DFT results

Compound & Space group & Theory & Remark & Top optical phonon [cm⁻¹] \\
\hline
tetragonal sodium nickel tin telluride Na$_2$NiSnTe$_4$ & I$\bar{4}$, tetragonal & GGA-PBEsol & without LO-TO splitting & 261 \\